DFT results

crystal & system & functional & remark & result \\
\hline
pyrrole adsorbed on bare RuAl(110) & molecularly adsorbed at 1.00 per nm² & vdW-DF2 & the same calculation in r2SCAN+rVV10 missed its lab check & E$_{slab}$+ads − E$_{slab}$ − E$_{ads}$,free -0.29 eV \\
NbCl$_{5}$ adsorbate on the (101) surface of α-cristobalite SiO$_{2}$ bearing 2.4 Me3SiO– and 2.4 OH groups per nm² & molecularly adsorbed at 0.61 per nm² & rev-vdW-DF2//r²SCAN+rVV10 & not checked against measurements; distant slab atoms move, so it may depend on the cell's size; one of several forms of this termination & E$_{slab}$+ads − E$_{slab}$ − E$_{ads}$,free -0.59 eV \\
acetic acid adsorbed on amorphous HfO2 with 6.7 F per nm² & coverage 0.84 per nm², intact & r²SCAN+rVV10 & not checked against measurements; one small patch, and a learned potential made the glass; the surface is metastable, as it has a lower form; at best metastable, as a reacted form is lower in r2SCAN+rVV10; a bond of the surface opens & E$_{slab}$+ads − E$_{slab}$ − E$_{ads}$,free -1.66 eV \\
HNEtMe adsorbed on hydroxylated monoclinic ZrO2(-111), with 4.5 bridging OH per nm² & molecularly adsorbed at 0.75 per nm² & HSE06-D3//r²SCAN+rVV10 & not checked against measurements & E$_{slab}$+ads − E$_{slab}$ − E$_{ads}$,free -1.40 eV \\
atomic N adsorbed on bare wurtzite ZnO(10-10) & coverage 0.75 per nm² & r²SCAN+rVV10 & not checked against measurements; a bond of the surface opens & E$_{slab}$+ads − E$_{slab}$ − E$_{ads}$,free -1.86 eV; adsorption energy with respect to 1/2 N$_{2}$(g) 2.94 eV \\
TiF$_{4}$ on clean Ir(111) & molecularly adsorbed at 0.98 per nm² & r²SCAN+rVV10 & this method missed its lab check & E$_{slab}$+ads − E$_{slab}$ − E$_{ads}$,free -0.59 eV \\
HNEtMe adsorbed on amorphous Al2O3 with 7.2 OH per nm² & coverage 0.90 per nm², intact & rev-vdW-DF2//r²SCAN+rVV10 & not checked against measurements; one small patch, and a learned potential made the glass; the surface is metastable, as it has a lower form & E$_{slab}$+ads − E$_{slab}$ − E$_{ads}$,free -1.38 eV \\
RuO$_{4}$ adsorbed on Cl-terminated Si(100)-(2×1) with one Cl per dimer atom & molecularly adsorbed at 0.85 per nm² & rev-vdW-DF2//r²SCAN+rVV10 & not checked against measurements; at best metastable, as a reacted form is lower in r2SCAN+rVV10; a bond of the surface opens & E$_{slab}$+ads − E$_{slab}$ − E$_{ads}$,free -1.46 eV \\